First-principles data

## S-decorated O vacancy near the interface of amorphous HfO2 on amorphous In2O3, 6.5 Å into the amorphous In2O3 from interface 1
HISS results
remark: one site in one model; a metastable level in HSE06; the glass itself may hold the carrier; the same calculation in HSE06 missed its lab check
(+2/+1) charge transition level above the VBM of amorphous In2O3: 2.64 eV